At the r2SCAN meta-GGA level, hexagonal Y3AgSnS7 [P6_3] shows an E$_{g}$ (r2SCAN, no SOC) of 1.91 eV.
According to r²SCAN+rVV10, C6H12N10O3 [P-1] has a DOS effective mass m$_{d}$* of the conduction band of 9.3 m0, a N$_{c}$ at 300 K of 7.1e+20 cm⁻³, a ΔE to next CB of 0.03 eV, a hole DOS effective mass of 20 m0, an effective DOS N$_{v}$ (T = 300 K) of 2.2e+21 cm⁻³ and a VB1–VB2 splitting of 0.20 eV.
According to r2SCAN meta-GGA, CaLa$_{2}$Ga$_{3}$ [P4/mmm, No. 123] has an ε$_{2}$ at 0.5 eV excluding the intraband (Drude) term of 44, an ε$_{2}$ at 0.75 eV excluding the intraband (Drude) term of 36, an ε$_{2}$ at 1 eV excluding the intraband (Drude) term of 31, an ε$_{2}$ at 1.25 eV excluding the intraband (Drude) term of 30, an ε$_{2}$ at 1.5 eV excluding the intraband (Drude) term of 29 and an ε$_{2}$ at 2 eV excluding the intraband (Drude) term of 30.
According to HSE06 hybrid DFT, CsAuPuS$_{3}$ [Cmcm, No. 63] has a computed minimum direct band gap of 1.33 eV.
At the r2SCAN meta-GGA level, Bi$_{2}$S$_{6}$O$_{21}$ [P$\bar{1}$, No. 2] shows a per-atom electron population of the occupied Bi(6s) states of 1.9, an occupied Bi 6s band center relative to the valence band maximum of -7.88 eV, a per-atom electron population of the occupied Bi(6p) states of 1.1, an occupied Bi 6p band center relative to the valence band maximum of -5.91 eV, a per-atom electron population of the occupied S(3p) states of 1.3 and an occupied S 3p band center relative to the valence band maximum of -6.39 eV.
According to r2SCAN meta-GGA, La$_{2}$NiPt$_{3}$Sb$_{4}$ [P$\bar{4}$m2, No. 115] has a calculated density of 10.4 g/cm3.
According to r²SCAN shifted to the HSE06 gap, LiThAsO [P4/nmm, No. 129] has a long-wavelength index of refraction of 3.02, a high-frequency dielectric constant of 9.13, a n at 589 nm of 3.46, an optical birefringence (λ → ∞) of 0.313, a birefringence (λ = 589 nm) of 0.388 and a direct absorption edge (α = 1 μm⁻¹) of 1.31 eV.
According to r2SCAN meta-GGA, TaNb$_{2}$Si$_{2}$ [P4/mbm, No. 127] has a tantalum 5d density of states at the Fermi energy per eV per tantalum atom of 1.15, a niobium 4d density of states at the Fermi energy per eV per niobium atom of 0.68 and a silicon 3p density of states at the Fermi energy per eV per silicon atom of 0.12.
According to r²SCAN+rVV10, Ba2OSe [Pmn21] has a B/G of 2.49, a longitudinal wave speed c$_{L}$ of 3.73 km/s, a shear-wave speed c$_{s}$ of 1.90 km/s, an average elastic wave velocity v$_{m}$ of 2.13 km/s, a Debye temperature of 208 K and a κ$_{ph}$,min of 0.45 W/mK.
At the r²SCAN+U level, MgMn$_{3}$O(PO$_{4}$)$_{3}$ [P2$_{1}$/m, No. 11] shows a B/G of 1.99, a longitudinal wave speed c$_{L}$ of 6.69 km/s, a shear-wave speed c$_{s}$ of 3.67 km/s, an average elastic wave velocity v$_{m}$ of 4.09 km/s, a Debye temperature of 546 K and a κ$_{ph}$,min of 1.6 W/mK.
At the r2SCAN meta-GGA level, SrRh$_{2}$B$_{2}$ [Fddd, No. 70] shows a reflectance at 450 nm of 47 %, a reflectance at 550 nm of 50 %, a reflectance at 633 nm of 46 % and a reflectance at 650 nm of 45 %.
According to r2SCAN meta-GGA, In2W3O12 [Pbcn] has a mean In Bader volume of 11.3 Å³, a mean W Bader volume of 12.1 Å³ and a mean O Bader volume of 18.7 Å³.